scalar-relativistic Hartree-Fock gives the isolated neutral Sc–Zn diatomic system (lowest state found, E(AB) − E(A) − E(B)) (remark: not checked against measurements) an interaction potential at an internuclear distance of 1.8 Å of 6.108 eV, an interaction potential at an internuclear distance of 2 Å of 3.576 eV, an interaction potential at an internuclear distance of 2.2 Å of 2.155 eV, an interaction potential at an internuclear distance of 2.4 Å of 1.389 eV and an interaction potential at an internuclear distance of 2.6 Å of 1.001 eV. transition-state theory on rev-vdW-DF2//r²SCAN+rVV10 predicts that the reaction C3H8(g) → CH(CH3)2* + H* (dissociative adsorption; CH(CH3)2 goes to the Si atom and H to the C atom) at an atom of a step's edge and a top atom bonded to it (bare Si and bare C) on 4H-SiC(000-1) with single-bilayer steps and hydrogen passivation everywhere but the reaction site (cell cross-section 2.62 nm² parallel to the surface) (remark: r2SCAN+rVV10 missed its lab check on barriers) has a log10 of the rate coefficient in s⁻¹ for crossing the barrier out of the adsorbed state at 1100 °C of 7.9. PBEsol gives the band of the bend of SiH bonded to three Si (2 modes per cell) at the reacting site before the step N-H* + SiMe3(NMe2) → N-SiMe3* + HNMe2 on fully passivated Si(100)-2×1 with one NH2 on each dimer atom along one side of the row and one H on each along the other (cell covering 1.2 square nanometres) an intensity-weighted band centre (harmonic) of 582 cm-1. rev-vdW-DF2 predicts that the surface dissociation step N(CH3)2* + * → CH3NCH2* + H* on Ni/Si-terminated NiSi(111) (remark: not checked against measurements) has a ΔrE for separately adsorbed species of -0.59 eV. HISS predicts that Hg on Si's site in α-quartz SiO2 in P3221 (net spin 0 μB at charge 0 and 1 μB at charge -1, in a metastable form at charge -1) has a ΔQ in the one-dimensional configuration coordinate diagram (0/-1) of 17.53 amu^½ Å and a maximum atomic displacement between charge states 0 and -1 of 1.51 Å. HSE06 on r²SCAN geometries gives hexagonal SiC (4H, P6₃mc) with 1.3×10²¹ N atoms/cm³ occupying 2.78% of the Si positions (periodically repeated neutral dopants, k site coordinated by 4 C, r2SCAN lattice constants of the pristine host, site symmetry m, no SOC) (remark: not checked against measurements; another form is close in energy, and other methods may prefer it; the valence band edge is ill-defined) a computed mean in-gap impurity-band position ⟨EIB⟩ − E_VBM (majority spin) of 0.88 eV, a computed E_bottom(in-gap impurity band, majority spin) − EV of 0.60 eV, a computed top of the majority-spin in-gap impurity band relative to the VBM of 1.11 eV, an occupied fraction of the impurity-derived majority-spin gap states of 100 %, a projection of the spin-up (majority) in-gap impurity band onto the N atom of 34 % and a proportion of the impurity-induced majority-spin gap states on the nitrogen atom's nearest neighbours of 32 %. transition-state theory on r²SCAN-D4//PBE0-D3(BJ) with Lindemann falloff predicts that the gas-phase reaction Si(CH3)3(OH) → Si(CH2)(CH3)2 + H2O (remark: the same calculation in ωB97M-V missed its lab check on main-group rates; the saddle lies below the separated products) has a log10 of the rate constant in s⁻¹ at 300 °C in 100 Pa of N2 of -14.0. rev-vdW-DF2 gives Ru(cyclo[CCH2CH2CHCHCH2CH2CH])(CO)3 adsorbed on Ru(0001) (remark: a ligand is bound by another atom than usual) a nearest-neighbour distance from adsorbate Ru to surface Ru of 2.64 Å, a nearest-neighbour C_ads–Ru_surf distance of 2.05 Å, a nearest-neighbour H_ads–Ru_surf distance of 1.81 Å, a maximum Ru–C bond distance in the adsorbate of 2.14 Å, a length of the longest C-C bond within the adsorbed species of 1.56 Å and a maximum C–H bond distance in the adsorbate of 1.17 Å. LDA gives the SnS-type GeS monolayer (initially polar structure relaxed at +4% zigzag strain and fixed armchair cell length) (remark: not checked against measurements) a 2D stress σ along the armchair direction (σ > 0 for tension) of 1.02 N/m and a zigzag 2D stress σ_zig (positive = tensile) of 2.13 N/m. CCSD(T)//ωB97X-D3(BJ) predicts that the gas-phase dissociation SnMe(OH)2 → Sn(OH)2 + CH3 (remark: not checked against measurements) has a bond dissociation energy at 0 K of 0.74 eV. DD-RSH-CAM gives an As_i center in 3R-InSe a distance between As and its nearest neighbor Se in the +1 charge state of 2.45 Å, a distance between As and its nearest neighbor In in the 0 charge state of 2.54 Å and a distance between As and its nearest neighbor In in the -1 charge state of 2.51 Å. ωB97X-D3(BJ) predicts that gaseous TiCl3(OtBu)⁻ (doublet, anion of: (tert-butoxo)trichlorotitanium) has a maximum bond angle θ(Cl-Ti-O) of 118 deg. PBEsol on r²SCAN+rVV10 geometries gives O-for-N substitution at the (10-10) 180° domain wall of wurtzite-structure AlN (zigzag IDB*, εxx = εyy = -2% with z along the polar axis, charge q = +1, 1 defect per 92 Å² of domain wall, wall displaced as a flat plane) (remark: not checked against measurements; uncorrected for its images' field, which can attract the wall) an energy barrier for the domain wall to step through the defect in the easier direction of 3.320 eV, a migration barrier for the domain-wall step through the defect, harder direction of 3.558 eV, an overall migration barrier of the domain wall past the defect in the easier direction of 3.711 eV and a highest overall energy barrier for domain-wall motion past the defect in the harder direction of 3.750 eV. r²SCAN + SOC predicts that In4IrBa in #51 (r2SCAN-relaxed structure, b < c < a) has a G/A (ballistic) across (111) of 0.282 ×10¹⁵ S/m². r²SCAN+rVV10 predicts that the reaction O-H* + Zr(NMe2)4 → O-Zr(NMe2)3* + HNMe2 (first ligand exchange) on hydroxylated monoclinic ZrO2(001), with 7.5 bridging OH per nm² (1.07 nm² cell) (remark: not checked against measurements; other bonds change too) has a reaction energy from separated reactants to separated products of -2.84 eV and an E_rxn with the gaseous product still adsorbed, relative to the separated reactants of -2.88 eV. r²SCAN+rVV10 gives Ba-doped, O-deficient tetragonal Hf0.5Zr0.5O2 (P42/nmc) with Ba on 3.12% of cation sites and compensating vacancies on 1.56% of O sites (stress-free, Zr16Hf15BaO63 SQS supercell, one configuration) (remark: the tetragonal cell is distorted, and is tetragonal only on average) a Z*(Ba), mean of 2.80 e, a Z*(Hf), mean of 5.25 e, a Z*(Zr), mean of 5.39 e and a Z*(O), mean of -2.66 e.